Simulation summary

| Formula | System | Method | Remark | Result |
|---|---|---|---|---|
| the aqueous equilibrium [As(C4H4O6)(OH)] ⇌ [As(C4H3O6)(OH)]⁻ + H⁺ | ligand, in any protonation state: L-tartrate | DLPNO-CCSD(T)/CBS//B3LYP-D4 plus ωB97M-V/SMD solvation with no outer waters and a literature proton hydration energy | the same calculation in ωB97M-V/SMD missed its lab check; the method's mean absolute error on like measurements is 4.4 log units | pK_a at 25 °C 3.7 |
| deprotonation of [Cu(C2H3N3)2(H2O)3]²⁺ in water to give [Cu(C2H2N3)(C2H3N3)(H2O)3]⁺ and H⁺ | ligand, in any protonation state: 1,2,4-triazole | r²SCAN-D4/SMD//B3LYP-D4 with 12 explicit outer waters | the same calculation in ωB97M-V/SMD missed its lab check; the method's mean absolute error on like measurements is 2.6 log units | pK_a at 25 °C 1.8 |
| deprotonation of [Sn(C6H5N3)(H2O)3]²⁺ in water to give [Sn(C6H5N3)(OH)(H2O)2]⁺ and H⁺ | ligand, in any protonation state: benzotriazole | ωB97M-V/SMD//B3LYP-D4 with 12 explicit outer waters | this method missed its lab check; the method's mean absolute error on like measurements is 1.6 log units | pK_a at 25 °C 4.3; standard reaction free energy ΔG° at 25 °C 24.6 kJ mol⁻¹ |
| aqueous-phase deprotonation step [TaO(C2H4NO2)2(OH)(H2O)] → [TaO(C2H4NO2)2(OH)2]⁻ + H⁺ | ligand, in any protonation state: glycinate | ωB97M-V/SMD//B3LYP-D4 with 12 explicit outer waters plus a DLPNO-CCSD(T) correction found without them | the same calculation in ωB97M-V/SMD missed its lab check; the method's mean absolute error on like measurements is 1.9 log units | pK_a at 25 °C 6.6 |
| solution-phase equilibrium [Bi(HSO4)(H2O)7]²⁺ ⇌ [Bi(SO4)(H2O)6]⁺ + H⁺ + H2O (solvent: water) | ligand, in any protonation state: sulfate | ωB97M-V/SMD//B3LYP-D4 with 12 explicit outer waters plus a DLPNO-CCSD(T) correction found without them | the same calculation in ωB97M-V/SMD missed its lab check; the method's mean absolute error on like measurements is 1.9 log units | pK_a at 25 °C -4.7 |
| [Cr(C2H8N2)(H2O)4]3+ = [Cr(C2H8N2)(OH)(H2O)3]2+ + H+ (aqueous) | ligand, in any protonation state: ethylenediamine | ωB97M-V/SMD//B3LYP-D4 with 12 explicit outer waters | this method missed its lab check; the method's mean absolute error on like measurements is 1.6 log units | pK_a at 25 °C 1.4; standard reaction free energy ΔG° at 25 °C 8.3 kJ mol⁻¹ |
| [Cd(C2H7NO)(H2O)4]²⁺ + H2O ⇌ [Cd(C2H7NO)(OH)(H2O)4]⁺ + H⁺ (aq) | ligand, in any protonation state: ethanolamine | r²SCAN-D4/SMD//B3LYP-D4 with no outer waters and a literature proton hydration energy | the same calculation in ωB97M-V/SMD missed its lab check; the method's mean absolute error on like measurements is 4.0 log units | pK_a at 25 °C 10.5 |
| [Ce(C4H5O6)(H2O)6]3+ = [Ce(C4H4O6)(H2O)6]2+ + H+ (aqueous) | ligand, in any protonation state: L-tartrate | r²SCAN-D4/SMD//B3LYP-D4 with no outer waters and a literature proton hydration energy | the same calculation in ωB97M-V/SMD missed its lab check; the method's mean absolute error on like measurements is 4.0 log units | pK_a at 25 °C -4.9 |